| compound | symmetry | theory | remark | result | observed |
|---|---|---|---|---|---|
| CuAl5O9 | P321 | DFT-HSE06 | - | computed least direct gap 2.95 eV | - |
| tetragonal scheelite BiVO4 | - | DFT-HSE06 | - | computed band gap 3.2 eV | - |
| Cd2Ga2Te5 | No. 5 | DD-r2SCANH with spin-orbit coupling | - | computed band gap 1.7 eV | - |
| (NS2)(AsF6) | No. 12 | DFT-HSE06 | - | computed least direct gap 3.34 eV | - |
| Cu4Sn3Sb | No. 194 | r2SCAN+rVV10 | - | volume 19 Å³ per atom | - |
| BaAg2SiSe4 | I-42m | r2SCAN+rVV10 | - | net moment 0.0 μB per atom | - |
| In14CrGe6S28 | No. 2 | r2SCANh | - | computed band gap 1.6 eV | - |
| Pt9ZnAl17 | I-4m2 | DFT-r2SCAN | - | bulk modulus 140 GPa | - |
| Nb2Ru3Ge2 | No. 160 | DFT-r2SCAN | - | computed band gap 0.3 eV | - |
| TiMo6S14Br12 | No. 166 | r2SCAN+D4 | - | net moment 0.0 μB per atom | - |
| Ac3FeAl2O9 | No. 164 | DFT-HSE06 | - | net moment 0.0 μB per atom | - |
| MgTiN2(010) | No. 26 | DFT-r2SCAN | - | adsorption energy of whole H2 in r2SCAN -0.11 eV | - |
| MnSn3O8 | No. 65 | r2SCAN+rVV10 | the crystal is unstable | energy to give off O2 2.29 eV per molecule | - |
| O3-type NaFeO2 | - | r2SCAN+U+rVV10 | - | energy of formation -1.8 eV per atom | formation enthalpy = -698 kJ/mol, or -1.81 eV/atom (trigonal, 298 K) |
| Mg2TlSn2As5(100) | No. 20 | r2SCAN+rVV10 | - | ionization potential 3.8 eV | - |
| CsSc8Te10 | Pmm2 | DFT-r2SCAN | - | surface energy of the lowest termination of the easiest face 0.19 J/m²; work function of the lowest termination of the easiest face 1.22 eV | - |
| CdIr2Se4 | Fd-3m | DFT-HSE06 | - | computed least direct gap 1.76 eV; computed band gap with spin-orbit coupling 1.64 eV | - |
| Be4ZrN4 | No. 97 | DFT-r2SCAN | - | computed band gap 0.9 eV | - |
| V9N4(10-12) | No. 166 | DFT-r2SCAN | - | work function 3.8 eV | - |
| Mg4Zn2Ni3O9 | No. 225 | DFT-HSE06 | the magnetic order is undecided | largest atomic moment 1.69 μB; magnetisation 0.05 T; lead of parallel spins over the best other order -53 meV per magnetic atom | - |
| ScNi3(11-26) | No. 166 | DFT-r2SCAN | - | work function 4.1 eV | - |
| BiSc3O6 | Ia-3 | DFT-r2SCAN | - | energy of formation -3.1 eV per atom | - |
| Ca4Bi9CdSbO30 | No. 143 | DFT-HSE06 | - | computed band gap with spin-orbit coupling 2.49 eV | - |
| CaGeSiO5 | C2/c | DFT-r2SCAN | - | volume 11 Å³ per atom | - |